At the r²SCAN level, the Cs2PdTeO6 (11-20) surface (P-3m1) (6.4-Å-thick slab) shows a computed minimum direct energy gap of 2.558 eV.
At the PET-OMat-S (machine-learned potential) level, NiAgCu2 (R-3m) shows a formation energy per atom of 0.1 eV per atom.
At the r2SCAN+D3(BJ) level, a neutral Si vacancy (V_Si) (next to 1 Mo, 2 Ru and 6 Zr) in Zr3MoRu2Si3 (Cm) (27-atom host supercell) shows an average DOS within approximately ±0.4 eV of the Fermi level of 0.496 states/eV per atom.
According to HSE06, the Ca2NiCuSn4 (110) surface (Amm2) (7.8-Å-thick slab) (remark: doubtful: it includes the strain energy of another functional's geometry) has a surface formation energy of 0.8 J m⁻².
At the r²SCAN level, the (10-10) face of tantalum arsenide (TaAs) (P63/mmc) (8.7-Å-thick slab) shows an average nearest-neighbor distance ⟨dNN⟩ of 2.535 angstrom, an extent of the slab's atomic coordinates along the surface normal of 7.894 angstrom and a shortest interatomic contact of 2.467 angstrom.
At the r²SCAN level, the Y3Cu2 (110) surface (Cmmm) (4.2-Å-thick slab) shows an average nearest-neighbor distance ⟨dNN⟩ of 2.660 angstrom, an extent of the slab's atomic coordinates along the surface normal of 2.857 angstrom and a shortest interatomic contact of 2.462 angstrom.
According to HSE12s, the RbBeCl3 (010) surface (Cmc21) (13.7-Å-thick slab) has a computed energy band gap of 6.5 eV.
At the PET-OMat-S (machine-learned potential) level, Ag replacing Au (Ag_Au) (site 1 of 2) in Sr4Au3Bi (I4/mmm) (substitution level 1/15) shows a substitution energy of 0.8 eV.
According to GGA-PBEsol, La2YPt2 (P4/mbm) has an average DOS within approximately ±0.4 eV of the Fermi level of 0.931 states/eV per atom.
According to DD-r2SCANH, Ga2Al3P5 (Cm) has a computed largest Eg near the Fermi energy of 2.343 eV and a computed E_gap (HOMO-LUMO) of 2.343 eV.
At the MS-B86bl level, a neutral Pd vacancy (V_Pd) (8-fold site) in ordered Hf0.5Ti1.5Pd (P4mm) (24-atom supercell, referenced to the pure elements) (remark: doubtful: it includes the strain energy of another functional's geometry) shows a formation energy E_f of 2.6 eV.
At the HSE06+D3 level, a 2D sheet of AlAsSiS (P3m1) (2 ML) shows an average nearest-neighbor distance ⟨dNN⟩ of 2.340 angstrom, a thickness excluding van der Waals radii of 12.51 angstrom and an average layer-to-layer distance of 7.990 angstrom.